Computed values

| Crystal | Case | Theory | Remark | Result |
|---|---|---|---|---|
| reaction Mo(CH2CHCH2)Cp(CO)2(g) + 3 H2(g) → Mo(s) + 4 C2H4(g) + 2 CO(g) | - | CCSD(T) with measured sublimation enthalpies | - | Δ$_r$H(298 K) 1.22 eV |
| bare (0001) face of ruthenium | reaction [C2H5O]* + Ru(PhEt)(Et-chd) → [C2H5O]Ru(PhEt)* + Et-chd (Ru(PhEt)(Et-chd) = (1-ethyl-1,4-cyclohexadiene)(ethylbenzene)ruthenium) at a full inhibitor layer of ethanol (bound by EtOH → C2H5O* + ½ H2; 5.7 per nm²), less one molecule per cell,, 1.57 nm² cell | optB88-vdW//r2SCAN+rVV10 | not checked against measurements; a spectator ligand has slipped on or left its metal | overall energy change of reaction from isolated reactants to isolated products -0.43 eV |
| Rh adatom (single) on Rh(111), top layer Rh_3Sn in composition | - | DFT-PBEsol | not checked against measurements; the added element's arrangement is assumed | lowest hopping diffusion barrier 0.321 eV |
| 3-hexyne adsorbed on α-cristobalite SiO2(101) with 4.9 single silanols per nm² | coverage 0.61 per nm², intact | r2SCAN+rVV10 | - | adsorption-induced deformation energy of the surface 0.10 eV; adsorbate strain energy (distortion/interaction analysis) 0.01 eV; interaction energy between the distorted adsorbate and distorted surface -0.83 eV; adsorption energy contribution from nonlocal vdW correlation -0.32 eV |
| β-Si3N4(0001) with 6.0 NH2 and 6.0 NH per nm² | C atom (in C4H10Ga; bonded to 3 H and C; one of 2 alike) of the adsorbed product of the step N-H* + GaEt3 → N-GaEt2* + C2H6, coverage 0.67 per nm² | r2SCAN on r2SCAN+rVV10 geometries | the product may have lower forms | net Bader charge of the carbon atom in the ground state 0.00 e; Bader charge of C with the core hole (hole charge included) -1.09 e; Bader electrons gained by the adsorbate upon core-hole creation (overestimates the charge transfer) 0.14 |
| amorphous InGaZnO_x (In/Ga/Zn molar ratio 3/1/2) | O vacancy (charge +1; the missing O was bonded to 1 In, 1 Ga and 2 Zn; nearest metals Ga at 1.8 Å, In at 2.0 Å, Zn at 2.6 Å, Zn at 2.8 Å and Zn at 2.9 Å) | HSE06 on r2SCAN geometries | not checked against measurements; a learned potential made the glass; the structure isn't a minimum in HSE06; this form is never the stable one in HSE06 | In, Ga and H hyperfine-induced ESR width (SD of the full spectrum about its centre) 108.3 mT; standard deviation of the full EPR spectrum due to In, Ga and H hyperfine splittings excluding the largest-contributing nucleus 54.7 mT; spin-density participation ratio normalised to a cell of about 170 atoms 0.045 |
| the gas-phase ion-pair formation e⁻ + VH4 → VH3⁺ (rearranged) + H⁻ + e⁻ | - | r2SCAN-D4//ωB97X-D3(BJ) | not checked against measurements | thermodynamic threshold (T = 0 K) 8.19 eV |
| the reaction C2H2* → 2 CH* on Si-terminated Mo5Si3(110) | - | rev-vdW-DF2 | - | transition-state C–C bond length for the bond being broken 1.96 Å; abs(ν$_{imag}$) at the TS, rigid slab 529 cm⁻¹; net adsorbate charge at the transition state from Bader analysis -1.99 e; E$_{ZPE}$(TS) − E$_{ZPE}$(IS) -0.10 eV |